Calculated properties

| Formula | Symmetry | Theory | E_f [eV/atom] |
|---|---|---|---|
| Mg4HgSeTe4 | Imm2, orthorhombic | MACE-MPA-0+D3(BJ) (machine-learned potential) | -0.72 |
| hexagonal YGaO3 | P63cm, hexagonal | DFT (PBEsol) | -2.82 |
| Sn6Se11S | Cm, monoclinic | MACE-MPA-0+D3(BJ) (machine-learned potential) | -0.42 |
| Mg8Rh2Au | C2/m, monoclinic | DFT (PBEsol) | -0.34 |